Compound	Symmetry	Functional	Result
Ag3CrS4	Pmn21	DFT-r2SCAN	magnetic moment 0.12 μB/atom
CuGe2La2Pd	P-6m2	DFT-r2SCAN	energy width ΔE of the hyperbolic window 0.04 eV; average imaginary part of the interband relative permittivity (800–2500 nm) 34